DFT results

[r²SCAN+U shifted to the HSE06 gap] TaVO4 (I41md): refractive index n (λ → ∞) = 2.24, optical dielectric constant = 5.03, refractive index n (λ = 589 nm) = 2.35, birefringence in the long-wavelength limit = 0.032, Δn(589 nm) = 0.002, Abbe number = 11
[r²SCAN shifted to the HSE06 gap] high-temperature hexagonal barium aluminate: refractive index n (λ → ∞) = 1.66, optical dielectric constant = 2.76, refractive index n (λ = 589 nm) = 1.68, birefringence in the long-wavelength limit = 0.005, Δn(589 nm) = 0.005, Abbe number = 57; vs experiment: BaAl2O4 (P63): refractive index = 1.683 (at 589 nm)
[r²SCAN+rVV10 shifted to the HSE06 gap] B3N3H6Cl6 (Pnma): refractive index n (λ → ∞) = 1.68, optical dielectric constant = 2.81, refractive index n (λ = 589 nm) = 1.69, birefringence in the long-wavelength limit = 0.049, Δn(589 nm) = 0.051, Abbe number = 60
[r²SCAN+rVV10 shifted to the HSE06 gap] monoclinic FrTl₅Br₆ (#12): refractive index n (λ → ∞) = 2.09, optical dielectric constant = 4.35, refractive index n (λ = 589 nm) = 2.19, birefringence in the long-wavelength limit = 0.015, Δn(589 nm) = 0.017, Abbe number = 14
[r²SCAN shifted to the HSE06 gap] double perovskite calcium magnesium tungstate: refractive index n (λ → ∞) = 2.05, optical dielectric constant = 4.18, refractive index n (λ = 589 nm) = 2.10, birefringence in the long-wavelength limit = 0.019, Δn(589 nm) = 0.021, Abbe number = 26
[r²SCAN shifted to the HSE06 gap] orthorhombic Hg₂Zn₂O₂(SO₄)₂·H₂O (#57): refractive index n (λ → ∞) = 1.79, optical dielectric constant = 3.19, refractive index n (λ = 589 nm) = 1.81, birefringence in the long-wavelength limit = 0.096, Δn(589 nm) = 0.105, Abbe number = 46
[r²SCAN+U shifted to the HSE06 gap] tetragonal Dy₂Mo₂O₇ (#88): refractive index n (λ → ∞) = 2.37, optical dielectric constant = 5.63, refractive index n (λ = 589 nm) = 2.30, birefringence in the long-wavelength limit = 0.006, Δn(589 nm) = 0.029, direct absorption edge (α = 1 μm⁻¹) = 1.46 eV
[r²SCAN+rVV10 shifted to the HSE06 gap] Ag2NCl3 (C2/m): refractive index n (λ → ∞) = 4.09, optical dielectric constant = 16.7, birefringence in the long-wavelength limit = 3.528, Δn(589 nm) = 1.701, direct absorption edge (α = 1 μm⁻¹) = 0.57 eV, theoretical absorption onset energy minus bandgap = 0.13 eV
[r²SCAN shifted to the HSE06 gap] orthorhombic Gd₂OSe₂ (#62): refractive index n (λ → ∞) = 2.50, optical dielectric constant = 6.25, refractive index n (λ = 589 nm) = 2.67, birefringence in the long-wavelength limit = 0.168, Δn(589 nm) = 0.221, direct absorption edge (α = 1 μm⁻¹) = 2.84 eV
[r²SCAN+U shifted to the HSE06 gap] hedenbergite (CaFeSi₂O₆): refractive index n (λ → ∞) = 1.74, optical dielectric constant = 3.03, refractive index n (λ = 589 nm) = 1.76, birefringence in the long-wavelength limit = 0.027, Δn(589 nm) = 0.027, Abbe number = 51; vs experiment: refractive index = 1.73 (hedenbergite (clinopyroxene), at 589 nm, anisotropic crystal), size of the birefringence = 0.027 (hedenbergite, at 589 nm)
[r²SCAN+rVV10 shifted to the HSE06 gap] C14H22O2 (P21): refractive index n (λ → ∞) = 1.62, optical dielectric constant = 2.64, refractive index n (λ = 589 nm) = 1.64, birefringence in the long-wavelength limit = 0.036, Δn(589 nm) = 0.038, Abbe number = 67
[r²SCAN shifted to the HSE06 gap] orthorhombic TlYZnS₃ (#63): refractive index n (λ → ∞) = 2.43, optical dielectric constant = 5.89, refractive index n (λ = 589 nm) = 2.57, birefringence in the long-wavelength limit = 0.041, Δn(589 nm) = 0.043, Abbe number = 14
[r²SCAN+U shifted to the HSE06 gap] rhombohedral CrPu(BO₃)₂ (#148): refractive index n (λ → ∞) = 1.90, optical dielectric constant = 3.61, refractive index n (λ = 589 nm) = 1.94, birefringence in the long-wavelength limit = 0.047, Δn(589 nm) = 0.048, Abbe number = 29
[r²SCAN+U shifted to the HSE06 gap] triclinic Yb₂Co(SO₄)₂(TeO₃)₂ (#2): refractive index n (λ → ∞) = 1.73, optical dielectric constant = 3.00, refractive index n (λ = 589 nm) = 1.76, birefringence in the long-wavelength limit = 0.081, Δn(589 nm) = 0.092, Abbe number = 33
[r²SCAN+rVV10 shifted to the HSE06 gap] rhombohedral LaAsO₃ (#166): refractive index n (λ → ∞) = 1.86, optical dielectric constant = 3.47, refractive index n (λ = 589 nm) = 1.90, birefringence in the long-wavelength limit = 0.051, Δn(589 nm) = 0.056, Abbe number = 33
[r²SCAN shifted to the HSE06 gap] orthorhombic La₂SnO₅ (#62): refractive index n (λ → ∞) = 1.97, optical dielectric constant = 3.88, refractive index n (λ = 589 nm) = 2.01, birefringence in the long-wavelength limit = 0.023, Δn(589 nm) = 0.024, Abbe number = 36
[r²SCAN+U shifted to the HSE06 gap] monoclinic Ca₅CoO₆ (#12): refractive index n (λ → ∞) = 1.87, optical dielectric constant = 3.50, refractive index n (λ = 589 nm) = 1.90, birefringence in the long-wavelength limit = 0.002, Δn(589 nm) = 0.003, Abbe number = 39
[r²SCAN shifted to the HSE06 gap] monoclinic Na₂SnF₄ (#15): refractive index n (λ → ∞) = 1.58, optical dielectric constant = 2.50, refractive index n (λ = 589 nm) = 1.61, birefringence in the long-wavelength limit = 0.027, Δn(589 nm) = 0.032, Abbe number = 28
[r²SCAN shifted to the HSE06 gap with spin–orbit coupling] Fr2ThF6 (Immm): refractive index n (λ → ∞) = 1.54, optical dielectric constant = 2.36, refractive index n (λ = 589 nm) = 1.55, birefringence in the long-wavelength limit = 0.008, Δn(589 nm) = 0.009, Abbe number = 78
[r²SCAN shifted to the HSE06 gap] rhombohedral K₃Cu₃As₂ (#166): refractive index n (λ → ∞) = 2.64, optical dielectric constant = 6.97, refractive index n (λ = 589 nm) = 3.34, birefringence in the long-wavelength limit = 0.183, Δn(589 nm) = 0.766, direct absorption edge (α = 1 μm⁻¹) = 2.06 eV
[r²SCAN+U shifted to the HSE06 gap] tetragonal Ba₂MnNbO₆ (#139): refractive index n (λ → ∞) = 2.17, optical dielectric constant = 4.73, refractive index n (λ = 589 nm) = 2.25, birefringence in the long-wavelength limit = 0.118, Δn(589 nm) = 0.155, direct absorption edge (α = 1 μm⁻¹) = 2.93 eV
[r²SCAN shifted to the HSE06 gap] scheelite LuNbO4 (I41/a): refractive index n (λ → ∞) = 2.13, optical dielectric constant = 4.52, refractive index n (λ = 589 nm) = 2.17, birefringence in the long-wavelength limit = 0.093, Δn(589 nm) = 0.101, Abbe number = 38
[r²SCAN+rVV10 shifted to the HSE06 gap] KBrCl3 (P1): refractive index n (λ → ∞) = 1.95, optical dielectric constant = 3.81, refractive index n (λ = 589 nm) = 2.05, birefringence in the long-wavelength limit = 0.690, Δn(589 nm) = 0.825, Abbe number = 12
[r²SCAN+U shifted to the HSE06 gap] triclinic Fe₅Sb(PO₄)₆ (#1): refractive index n (λ → ∞) = 1.78, optical dielectric constant = 3.16, refractive index n (λ = 589 nm) = 1.83, birefringence in the long-wavelength limit = 0.026, Δn(589 nm) = 0.028, direct absorption edge (α = 1 μm⁻¹) = 2.85 eV